Computed values

OSG (SiCOH) with one methyl group per three Si atoms (modeled as Si₃₀C₁₀O₅₅H₃₀), reaction Si-O + HCl → Si-Cl + H-O of one molecule with one Si-O bond, transition state for attack on a representative 1.62 Å Si–O bond, attacked Si coordinated by 4 O, leaving O by 2 Si at 137° to that bond by r2SCAN+rVV10 (remark: the glass is a bond-switching model; the highest of 2 saddles; a higher saddle may lie on the way) -> Si(attacked)–O(leaving) distance 1.99 angstrom, Si···Cl separation of the attacked centre and the guest molecule's Cl 2.15 angstrom, separation of the migrating hydrogen from the molecule-derived chlorine 2.76 angstrom, distance between the leaving O and the transferred H 0.97 angstrom
molybdenum (Im-3m, cubic), self-supporting film (orientation (100), thickness 1.1 nm), 7 atomic layers thick, top surface covered by an ordered fluorine overlayer at 10.1 atoms nm⁻² by PBEsol on rescaled r2SCAN geometries -> maximum atomic magnetic moment 0.00 μ_B
bare monoclinic HfO2(-111), F atom (bonded to S, and to Hf of the surface) of intact adsorbed SF6, coverage 0.76 per nm² by PBEsol ΔSCF on r2SCAN+rVV10 geometries (remark: not checked against measurements; less sure, as electrons probably drifted into a level that the hole pulls down) -> E_B(F 1s) − E_B(F 1s, F bonded to S in SF₆ gas) -0.83 eV
Ga₂O₃ (amorphous), O vacancy holding one H (charge 0; as H on metal; the missing O was bonded to 3 Ga; nearest metals Ga at 1.7 Å, Ga at 1.8 Å, Ga at 2.1 Å, Ga at 3.4 Å and Ga at 3.4 Å) by HSE06 on r2SCAN geometries (remark: not checked against measurements; a learned potential made the glass; this form is never the stable one in HSE06) -> root-mean-square width of the entire electron spin resonance spectrum arising from indium, gallium and hydrogen hyperfine interactions 103.7 mT, standard deviation of the full EPR spectrum due to In, Ga and H hyperfine splittings excluding the largest-contributing nucleus 27.5 mT, spin-density participation ratio normalised to a cell of about 180 atoms 0.034
pristine TiN(100), ordered monolayer of the thiol C12H26S (R-SH → RS* + ½ H2, R = dodecyl), 3.2 molecules/nm², 2 per cell by rev-vdW-DF2 -> number of gauche defects in the chains 0 per cell, average number of molecule–surface bonds 2 per molecule, average length of the bonds between the molecule's sulfur and surface titanium 2.64 angstrom
H₂PO₄⁻-induced splitting of In(OH)₂(H₂O)-OIn(OH)₂(H₂O) (In₂O₃ model cluster) at its In–O bond under aqueous conditions, 3 extra explicit H2O, [etchant] = 1 M, incoming ligand coordinates to the metal first by ωB97M-V/C-PCM//B3LYP-D4 (remark: this method missed its lab check; includes the metal's uptake of water; the metal may hold too few waters; forms with a further bridge, which can be much lower, were left out) -> product-complex free energy at 25 °C, referenced to the free reactants -52.2 kJ mol⁻¹
bare Ru(0001) slab, C atom (in C9H10O3Ru; bonded to 3 C, and to Ru of the surface) of reacted tricarbonyl(2,3-dimethylbutadiene)ruthenium (split into C8H10O2Ru (on Ru) and CO (on Ru)), adsorbate coverage of 0.99 per nm² by RPBE ΔSCF on r2SCAN+rVV10 geometries (remark: not checked against measurements; other products may be lower) -> core-level C 1s binding-energy shift (relative to C bonded to 3 C and Ru in gaseous Ru(dmbd)(CO)3, after adding the adsorbate-free surface's work function) -1.67 eV
3C-carborundum, scandium dopant on a silicon site (Sc_Si), defect charge -1, carrier-phonon scattering not included by r2SCAN + T-matrix and Boltzmann transport (remark: this method missed its lab check on dopants that give free carriers; the defect's scattering is probably a little low; may not be converged in the phonon mesh) -> threshold defect concentration (10% decrease in lattice thermal conductivity κ_lat, 300 K) 4.5e+18 cm^-3, threshold defect concentration (50% decrease in lattice thermal conductivity κ_lat, 300 K) 1.1e+20 cm^-3
CLu₅Si₃ (P6₃/mcm, hexagonal), geometry optimized at the r²SCAN level by LAK -> mean Fermi velocity v_F 3.02 ×10⁵ m/s
hydroxylated monoclinic ZrO2(-111), with 4.5 bridging OH per nm², reaction SiMe3(NMe2) → SiMe3* + NMe2* (SiMe3(NMe2) = (dimethylamino)trimethylsilane), 1.33 nm² cell by rev-vdW-DF2//r2SCAN+rVV10 (remark: r2SCAN+rVV10 missed its lab check on barriers; includes a rearrangement of the surface; the saddle may be that of another motion) -> E_a from the adsorbed state 1.31 eV
2×1-reconstructed Si(001), otherwise H-terminated, reaction AsH2* + H* → AsH* + H2(g) (elimination from an adsorbed fragment; the group's H leaves with the other site's H, and its As atom bonds to that site) at the two atoms of one dimer (Si-AsH2 and Si-H), surface cell area 2.36 nm² by HSE06-D3(BJ)//r2SCAN+rVV10 with a ωB97M-V cluster correction (remark: not checked against measurements; a structure isn't fully relaxed) -> barrier height 2.53 eV, reverse activation barrier measured from the adsorbed final state 1.53 eV
monoclinic (P21/c) HfO2 with Nd on 12.5% of the cation sites and compensating vacancies on 3.12% of the O sites, stress-free, one quasi-random Hf28Nd4O62 cell by LDA -> mean strain-clamped static permittivity, electronic plus ionic 17.7, lowest principal low-frequency permittivity at constant strain, electronic plus ionic 15.2, middle principal static relative permittivity at fixed strain 18.3, largest eigenvalue of the static dielectric tensor at fixed strain 19.8
AlGeSc (Cmcm, orthorhombic), crystal structure from r2SCAN, cell edges a, c, b in order of increasing length by LAK + Boltzmann transport with a constant mean free path (remark: not checked against measurements) -> three-axis-averaged transverse orbital Δρ/ρ(0) at Bℓ = 100 T nm (ℓ the mean free path) 1.3 %, three-axis-averaged transverse orbital Δρ/ρ(0) at Bℓ = 1000 T nm (ℓ the mean free path) 36 %, longitudinal orbital MR (three-axis average, field × mean free path = 100 T nm) 0.51 %, longitudinal orbital MR (three-axis average, field × mean free path = 1000 T nm) 14 %
amorphous InGaZnO4, Zn atom (bonded to 4 O; 2.22 Å from the defect) at interstitial H (charge -1; as a hydroxyl; nearest metals Zn at 2.2 Å, Zn at 2.3 Å, Ga at 2.4 Å, In at 2.7 Å and In at 3.0 Å) by r2SCAN (remark: such values missed their lab check; a learned potential made the glass; it may ionize in a larger cell; metals trap two of the electrons, and in HSE06 such forms are almost never as stable as charge +1; includes a lasting rearrangement of the glass) -> ⁶⁷Zn NMR quadrupolar coupling parameter C_Q 18.8 MHz, electric field gradient asymmetry parameter 0.52
a-Si₃N₄ with 4.3 NH₂/nm² and 4.3 NH/nm², reaction N-H* + MoO2Br2 → N-MoO2Br* + HBr at a full inhibitor layer of acetylacetone (enol) (bound by Hacac + NH2* → C5H7O2* + NH3; 3.4 per nm²), cell footprint 1.16 nm², gas pressure set to 10 Pa by transition-state theory on HSE06-D3(BJ)//r2SCAN+rVV10 (remark: not checked against measurements; a higher saddle may lie on the way; an unconfirmed saddle; its edge-sharing tetrahedra may be unusually reactive; one patch of a glass that a learned potential made; other bonds change too; the slab has a lower form; with estimated vibrations) -> log10 of the reverse rate constant in s⁻¹ at 400 °C 4.3
Ni_4 on clean tetragonal W₂N(001) (β-Mo₂N structure), most favorable adsorption geometry found, cluster unreacted with the surface by PBEsol (remark: the same calculation in r2SCAN+rVV10 missed its lab check; rests on an intact structure that is metastable against reacting with the surface; the surface is metastable, as it has a lower form) -> E_b = [n E_adatom/slab − E_cluster/slab − (n − 1) E_slab]/n -0.02 eV, ΔE for detaching one adatom to infinite separation on the surface -0.15 eV, formation energy per metal atom (reference: bulk metal) 0.25 eV, per-atom atomisation energy of the adsorbed cluster into gas-phase atoms, leaving the clean slab 5.21 eV, ΔE of fission into supported clusters of size 2 and 2 0.85 eV